bare TiN(100), reaction InMe3 → InMe2* + Me* (InMe3 = trimethylindium) at a full inhibitor layer of aniline (bound by aniline → C6H6N* + ½ H2; 4.5 per nm²), less one molecule per cell,, 1.78 nm² cell / r2SCAN+rVV10 (remark: its electronic state is in doubt) / q_B(reacting In, TS) from Bader charge analysis: 0.96 e / q_B(reacting C, TS) from Bader charge analysis: -0.56 e